Simulation summary

r2SCAN meta-GGA predicts that the 42 Zn atoms in a-InGaZnO (In:Ga:Zn = 1:3:6) (defect-free, melt-quenched sample 8) (remark: such values missed their lab check; a learned potential made the glass) has a mean size of the quadrupole coupling C_Q of ⁶⁷Zn (over all) of 23.6 MHz, a mean size of the quadrupole coupling C_Q of ⁶⁷Zn (over the 3 bonded to 3 O) of 53.7 MHz, a mean size of the quadrupole coupling C_Q of ⁶⁷Zn (over the 36 bonded to 4 O) of 21.4 MHz and a mean size of the quadrupole coupling C_Q of ⁶⁷Zn (over the 3 bonded to 5 O) of 20.9 MHz.